We ran PBEsol on r2SCAN geometries on C-site Cd (Cd_C) in tantalum monocarbide in Fm-3m (remark: not checked against measurements) and found that its dissolution energy of Cd with bulk Cd and diamond as reference states is 7.20 eV. We ran r2SCAN+rVV10 on an unsupported (101) slab of rutile GeO2 (space group P42/mnm) containing 6 cation layers (each face: 2 O sites substituted by 2 F per site, 2×1 cell, 46 Å²) (remark: not checked against measurements) and found that its percent change in the distance between cation planes 1 and 2 with respect to the bulk (counting inward from each surface and averaging the two) is -1.2 %, its percent change in the distance between cation planes 2 and 3 with respect to the bulk (counting inward from each surface and averaging the two) is 0.3 % and its percent change in the distance between cation planes 3 and 4 with respect to the bulk (counting inward from each surface and averaging the two) is -0.1 %. When Zr-site Hf next to Zr-site Y (Hf_Zr–Y_Zr) in monoclinic zirconium oxide (charge +1, spin 1, about C1 symmetry, nucleus: O with 2 Zr at 2.18 to 2.20 Å and 1 Y at 2.37 Å, with the most spin) is calculated with PBEsol on HSE06 geometries, the ¹⁷O isotropic hyperfine coupling constant is -9.60 MHz, the ¹⁷O anisotropic hfi parameter (A∥ − a)/2 is -39.6 MHz, the ¹⁷O nuclear quadrupole coupling e²Qq/h is -8.96 MHz and the integrated spin magnetization in the atom's Voronoi volume is 0.541 electrons. We ran binary-encounter-Bethe (BEB) theory on G0W0 levels//ωB97X-D3(BJ) on gaseous TiMeF3 (name: trifluoro(methyl)titanium) (remark: not checked against measurements) and found that its electron-impact TICS at 12 eV is 0.0545 Å², its electron-impact TICS at 15 eV is 0.319 Å², its electron-impact TICS at 20 eV is 2.06 Å², its electron-impact TICS at 30 eV is 5.09 Å², its electron-impact TICS at 50 eV is 8.08 Å² and its electron-impact TICS at 70 eV is 9.26 Å². When gaseous C2F5COF (name: pentafluoropropionyl fluoride) is calculated with binary-encounter-Bethe (BEB) theory on G0W0 levels//ωB97X-D3(BJ) (remark: not checked against measurements), the electron-impact ionisation rate coefficient for Maxwellian electrons at kT = 2 eV is 2.5e-17 m³/s, the electron-impact ionisation rate coefficient for Maxwellian electrons at kT = 3 eV is 4.3e-16 m³/s, the electron-impact ionisation rate coefficient for Maxwellian electrons at kT = 5 eV is 5.2e-15 m³/s and the electron-impact ionisation rate coefficient for Maxwellian electrons at kT = 10 eV is 4.6e-14 m³/s. When F trapped at a vacancy of Nb in NbC in Fm-3m (F next to 5 Nb and 7 C, host C displaced off the lattice sites) is calculated with PBEsol on rescaled r2SCAN geometries (remark: not checked against measurements), the Eb of interstitial F to the vacancy (no ZPE, Eb > 0 for attraction) is 3.89 eV and the trapping energy of interstitial fluorine at the vacancy (positive if trapping is favourable, including r2SCAN zero-point energy) is 3.89 eV. We ran RPBE//r2SCAN+rVV10 on the reaction Hf* + 4 F* + 2 Hacnac(g) → Hf vacancy + HfF2(acnac)2(g) + 2 HF(g) (acnac = 4-iminopent-2-en-2-olate) at a top Hf atom (originally bonded to 6 F; already out on the surface, 6.3 Å from its lattice site) on fluorinated monoclinic HfO2(-111), with 18.3 F per nm² (in a rebuilt form of the surface, 1.31 nm² cell) (remark: r2SCAN+rVV10 missed its lab check on which materials etch; the surface has many rebuilt forms, and lower ones may exist; the surface is metastable, as it has a lower form) and found that its overall ΔE per removed atom is 1.38 eV. When Ga-site Li (Li_Ga) in ordered Ga0.75Al0.25P in P-43m (atomically ordered alloy) is calculated with HSE, the nearest-neighbour Li–P distance, charge state 0 is 2.35 angstrom, the magnitude of the Li displacement from its lattice site for defect charge 0 is 0.05 angstrom, the nearest-neighbour Li–P distance, charge state -1 is 2.35 angstrom, the magnitude of the Li displacement from its lattice site for defect charge -1 is 0.02 angstrom, the nearest-neighbour Li–P distance, charge state -2 is 2.36 angstrom and the magnitude of the Li displacement from its lattice site for defect charge -2 is 0.01 angstrom. We ran RPBE//rev-vdW-DF2 on the reaction H2O* + F* → HF* + OH* on the Ir(100) surface (remark: a lower minimum lies just before the saddle; the top lies below the separated reactants or products) and found that its activation barrier from reactants adsorbed at infinite separation is -0.05 eV. When the gas-phase dissociation Se(NH2)(NEt2) → Se(NEt2) + NH2 is calculated with PBE0-D3(BJ)//ωB97X-D3(BJ) (remark: not checked against measurements), the bond dissociation energy at 0 K is 2.12 eV. When the etch step (*N)3Si(NH2) + HF(g) + HF(g) → (*N)2SiF(NH2) + *NH + HF(g) (HF breaking the Si-N back bond, with a second HF as the proton's relay) on amorphous Si3N4 with 4.3 NH2 and 4.3 NH per nm² (1.16 nm² cell, Si site starting with 1.73, 1.73, 1.79 and 1.79 Å bonds to N) is calculated with rev-vdW-DF2//r2SCAN+rVV10 (remark: r2SCAN+rVV10 missed its lab check on barriers; a higher saddle may lie on the way; its edge-sharing tetrahedra may be unusually reactive; one patch of a glass that a learned potential made; one site of one small amorphous model; the saddle may be that of another motion; the surface is metastable, as it has a lower form), the E(TS) − E(adsorbed state) is 0.84 eV. We ran r²SCAN on Bi migration by the vacancy mechanism in RhAl in Pm-3m (on Rh's site, paired with a vacancy of Rh) and found that its Bader charge on Bi in the most stable configuration is -0.61 e, its magnetic moment of Bi in the lowest-energy state is 0 Bohr magnetons, its ΔV_rel (ground state) is 12.7 Å^3, its d_min(Bi-Al) in the lowest-energy configuration is 2.72 angstrom and its d_min(Bi-Rh) in the lowest-energy configuration is 2.89 angstrom. When the gas-phase protonolysis Ir(hfac)(CO)2 + N2H4 → Ir(NH2NH)(CO)2 + Hhfac (Hhfac: hexafluoroacetylacetone (enol), hfac: hexafluoroacetylacetonate) is calculated with ωB97M-V//ωB97X-D3(BJ) (remark: this method missed its lab check on transition metals' reaction enthalpies), the ΔrH(298 K) is 80.0 kJ mol⁻¹, the Gibbs free energy change for the reaction at 100 °C and 1 bar is 68.7 kJ mol⁻¹, the Gibbs free energy change for the reaction at 200 °C and 1 bar is 65.1 kJ mol⁻¹, the Gibbs free energy change for the reaction at 300 °C and 1 bar is 61.3 kJ mol⁻¹ and the Gibbs free energy change for the reaction at 400 °C and 1 bar is 57.4 kJ mol⁻¹. We ran RPBE on rescaled rev-vdW-DF2 geometries on F diffusion toward the bulk at the W(100) surface (1.2 × 10¹⁴ F atoms/cm², migration from the most favorable site no deeper than 2.15 Å to the most favorable one 2.15–4.3 Å deep) (remark: not checked against measurements) and found that its effective barrier for the overall process, ZPE not included is 0.82 eV. We ran r2SCAN on r2SCAN+rVV10 geometries on an O atom (bonded to C and Ti) of intact adsorbed Ti(OiPr)4 on bare Mo(110) (coverage 0.65 per nm²) and found that its O Bader charge (ground state) is -1.18 e. We ran HISS on Al-site Sc next to interstitial H (Sc_Al–H_i) in w-aluminum nitride (N↑ − N↓ equivalent to 0 μB at q = +1 and 1 μB at q = 0, higher-lying local minimum at q = 0) (remark: one charge is never the lowest (negative U); such values missed their lab check) and found that its E(q = +1, Req of q = 0) − E(q = +1, Req of q = +1) is 1.20 eV, its Huang–Rhys factor in charge state +1, starting from the geometry of charge state 0 is 20, its effective phonon energy ħΩ in charge state +1, along the +1/0 configuration coordinate is 54 meV, its E(q = 0, Req of q = +1) − E(q = 0, Req of q = 0) is 0.93 eV, its Huang–Rhys factor in charge state 0, starting from the geometry of charge state +1 is 16 and its effective phonon energy ħΩ in charge state 0, along the +1/0 configuration coordinate is 51 meV. We ran r2SCAN on r2SCAN+rVV10 geometries on a surface Ru atom (bonded to 3 H and 9 Ru, and to Al of the adsorbate; 0.1 Å above the adsorbate-free surface's top heavy atom) beside intact adsorbed Al(NMe2)3 on Ru(0001) with one fcc-bound H atom per top-layer Ru atom (adsorbate coverage of 0.99 per nm²) (remark: a bond of the surface opens) and found that its Ru Bader charge (ground state) is -0.11 e and its net Bader charge of the core-ionized ruthenium atom, core-hole charge included is -0.41 e. When MeOH adsorbed on fluorinated anatase TiO2(001), with 4.7 terminal F per nm² (molecular adsorption, coverage 0.78 nm⁻²) is calculated with r2SCAN+rVV10 (remark: not checked against measurements; the real surface's reconstruction is left out), the adsorption energy, negative when adsorption is favourable is -1.27 eV. When Ca on Ga's site next to Mn on Ga's site in wurtzite GaN in P63mc (charge +1, spin 1, about Cs symmetry, nucleus: N with 1 Mn at 1.82 Å and 3 Ga at 2.02 to 2.03 Å, 1.82 Å from the atom with the most spin, mean of 2 alike) is calculated with HSE, the isotropic ¹⁴N hfcc is -3.24 MHz, the axial part b of the ¹⁴N hyperfine interaction (A∥ = a_iso + 2b) is -2.40 MHz, the e²Qq/h (¹⁴N) is 1.25 MHz, the nuclear quadrupole coupling asymmetry η is 0.05, the integrated spin magnetization in the atom's Voronoi volume is -0.059 electrons and the PAW-sphere s spin population of the atom is -0.004 electrons. When the aqueous SiH(SiH3)2-H + HF2⁻ reaction (Si-H cleavage, Si cluster model) (1 extra explicit H2O, etchant concentration 1 mol/L, stepwise via adduct) is calculated with PBE0-D3(BJ)/SMD//B3LYP-D4 (remark: this method missed its lab check; the change with temperature is unreliable; rough, as its top isn't a saddle; with so few waters the barrier may be far off), the log10 k (Eyring, per bond, k in s⁻¹, 80 °C, 1 M etchant) is -0.5. When Ba on Mo's site in 3R-MoS2 in R3m is calculated with HSE (remark: a charge may not be stable; a further charge may be stable), the lowest stable net charge is -2 e. We ran DFT-LDA on Mg/Ti co-substituted wurtzite GaN with cation-site fractions of 16.7% Mg and 16.7% Ti ((0001) film, in-plane biaxial strain +2%, a single quasi-random Ga32Mg8Ti8N48 configuration, best (lowest) unconstrained path found for reversing P in 48 f.u.) (remark: not checked against measurements) and found that its ferroelectric switching barrier is 75.7 meV per formula unit. We ran HSE on interstitial Cl in amorphous In-Ga-Zn oxide (In:Ga:Zn = 1:2:1) (at a site where it rests at charge -1 as a chloride ion, with Cl bonded to Ga at 2.39 Å, Zn at 2.43 Å, Fermi level at the conduction band minimum, against ½Cl2) (remark: a learned potential made the glass; not checked against measurements; one site in one model; includes a lasting rearrangement of the glass) and found that its defect formation energy, q = -1 is -0.73 eV. When the gas-phase reaction Hf(MeCp)2(CH3)2 + Si(OH)2(OSiH3)2 → Hf(OSi(OH)(OSiH3)2)(MeCp)2(CH3) + CH4 (second reactant: a molecular model of a geminal silanol; surface modeled: silica) is calculated with r2SCAN-D4//ωB97X-D3(BJ) (remark: not checked against measurements), the activation enthalpy at 298 K relative to the separated reactants on the singlet surface is -5.1 kJ mol⁻¹.